We ran r2SCAN+rVV10 on rev-vdW-DF2 geometries on an ordered monolayer of the alcohol C12H26O (R-OH → RO* + H*, R = dodecyl, H* on a surface anion) on bare (0001)-oriented α-Al2O3 substrate (molecular coverage 3.41 nm⁻², 2 per periodic cell) (remark: this kind of calculation missed its lab check; such changes were mostly too negative) and found that its change in work function on coating (the step in the vacuum level, with no band bending) is 1.12 eV.
We ran r2SCAN+rVV10 on rev-vdW-DF2 geometries on an ordered monolayer of the phosphonic acid C2H7O3P (R-PO(OH)2 → RPO3H* + ½ H2, R = ethyl) on bare Ru(0001) surface (molecular coverage 3.17 nm⁻², 1 per periodic cell) (remark: this kind of calculation missed its lab check; such changes were mostly too negative) and found that its change in work function on coating is -2.34 eV.
We ran BEEF-vdW on rev-vdW-DF2 geometries on an ordered monolayer of the alkyne C20H38 (R-C≡CH → RCC* + ½ H2, R = octadecyl) on bare Au(111) surface (molecular coverage 5.49 nm⁻², 2 per periodic cell) (remark: this kind of calculation missed its lab check; such changes were mostly too negative; without the herringbone reconstruction) and found that its change in work function on coating is -2.01 eV.
When an ordered monolayer of the alcohol C10H5F17O (R-OH → RO* + H*, R = 1H,1H,2H,2H-perfluorodecyl, H* on a surface anion) on clean (-111) surface of monoclinic HfO2 (molecular coverage 2.29 nm⁻², 1 per periodic cell) is calculated with optB88-vdW on rev-vdW-DF2 geometries (remark: this kind of calculation missed its lab check; such changes were mostly too negative), the change in work function on coating (the step in the vacuum level, with no band bending) is -1.22 eV.
When an ordered monolayer of the phosphonic acid C8H19O3P (R-PO(OH)2 → RPO3H* + ½ H2, R = octyl) on bare Mo(110) surface (molecular coverage 4.77 nm⁻², 1 per periodic cell) is calculated with optB88-vdW on rev-vdW-DF2 geometries (remark: this kind of calculation missed its lab check; such changes were mostly too negative; noisy by about 0.05 eV), the change in work function on coating is -2.73 eV.
We ran BEEF-vdW on rev-vdW-DF2 geometries on an ordered monolayer of the amine C12H27N (R-NH2 → RNH2*, R = dodecyl) on bare monoclinic ZrO2(-111) (2.25 molecules per nm², 1 per cell) (remark: this kind of calculation missed its lab check; such changes were mostly too negative) and found that its change in work function on coating (the step in the vacuum level, with no band bending) is -1.32 eV.
We ran rev-vdW-DF2 on an ordered monolayer of the alkyne C10H18 (R-C≡CH → RCC* + ½ H2, R = octyl) on bare Cu(100) surface (molecular coverage 4.51 nm⁻², 2 per periodic cell) (remark: this kind of calculation missed its lab check; such changes were mostly too negative) and found that its change in work function on coating is -1.75 eV.
We ran rev-vdW-DF2 on an ordered monolayer of the phosphonic acid C6H7O3P (R-PO(OH)2 → RPO3* + H2, R = phenyl) on bare W(110) surface (molecular coverage 4.04 nm⁻², 2 per periodic cell) (remark: this kind of calculation missed its lab check; such changes were mostly too negative) and found that its change in work function on coating is -1.82 eV.